Formula & Space group & Case & Functional & Remark & Result & measured \\
\hline
A15 V$_3$Ge & - & Sb$_\text{Ge}$ defect, 1 in 8 & HSE06 & - & ΔE$_{sub}$ 0.35 eV & - \\
Rh$_7$Nb & Fm$\bar{3}$m & C$_\text{i}^{0}$ defect, 32-atom cell & r2SCAN & - & maximum host-atom displacement 0.077 angstrom & - \\
PbCs$_2$SbH & P2$_1$/m & (010) surface plane, 13.9 Å film & HSE06 & doubtful: the run may have ended in a false, metastable or unconverged electronic or spin state & valence band maximum below the vacuum level 3.06 eV & - \\
MgSe & Pmmn & S$_\text{Se}$ defect (site 2 of 2), 2.78% S & r2SCAN0 & - & calculated largest gap near E$_F$ 4.612 eV; calculated HOMO-LUMO energy gap ΔE$_{HL}$ 4.612 eV & undoped MgSe (zincblende, F-43m): band gap 4.0 eV \\
Cu$_3$FeHf$_4$ & Pmmm & Pd$_\text{Cu}$ defect (next to 4 Cu, 2 Fe and 8 Hf), 1 in 12 & PET-MAD-S 1.6 (machine-learned potential) & - & ΔE$_{sub}$ -0.84 eV & - \\
Cs4Pb2Cl4I3Br & Amm2 & - & BEEF-vdW & - & volume 46.8 A^3/atom & - \\
Zr$_3$Sc$_2$C$_4$ & C2/m & Ta$_\text{Zr}$ defect (6-fold site), 1 in 9 & PBEsol & - & ΔE$_{sub}$ -0.21 eV & - \\
trirutile Ta$_2$ZnO$_6$ & - & Cr$_\text{Zn}$ defect, 1 in 4 & r2SCAN+rVV10 & - & ΔE$_{sub}$ -0.46 eV & - \\
Ir$_3$MoO$_8$ & R$\bar{3}$ & V$_\text{O}^{0}$ defect (next to 3 Ir), 24-atom cell, from the pure elements & r2SCAN & - & E$_f$ 3.87 eV & - \\
Pd$_{12}$NbTaSc$_2$ & I4/mmm & - & SCAN & doubtful: it includes the strain energy of another functional's geometry & formation enthalpy -0.71 eV atom⁻¹ & - \\
FeNiAs & P31m & neutral As vacancy (next to 6 Fe and 3 Ni), 27-atom cell, from the pure elements & BEEF-vdW & not the ground state; doubtful: it includes the strain energy of another functional's geometry & E$_f$ 1.62 eV & - \\
Zn$_2$HgSSe$_2$ & Pm & O$_\text{i}^{0}$ defect, 24-atom cell, from the pure elements & TM & doubtful: it includes the strain energy of another functional's geometry & E$_f$ -0.36 eV & - \\
InHf$_3$N$_2$ & P6$_3$/mmc & Al$_\text{In}$ defect, 1 in 6 & PET-MAD-S 1.6 (machine-learned potential) & - & ΔE$_{sub}$ -0.12 eV & - \\
InAu$_2$Pd & I$\bar{4}$m2 & (100) surface plane, 6.2 Å film & r2SCAN & - & mean nearest-neighbour (NN) spacing 2.840 angstrom; film thickness measured between the outermost atomic centers 4.357 angstrom; separation of the closest pair of atoms 2.788 angstrom & - \\
Na$_2$ScO$_6$I & R$\bar{3}$ & (11$\bar{2}$0)-oriented surface, 5.5 Å film & MACE-MPA-0 (machine-learned potential) & - & surface energy per unit area 0.99 J m⁻² & - \\
Al$_5$Ag$_4$Ca$_2$ & Fmmm & - & r2SCAN & - & lattice parameter along the a axis 5.461 angstrom; unit-cell parameter b 9.449 angstrom; length of lattice vector c 17.26 angstrom & - \\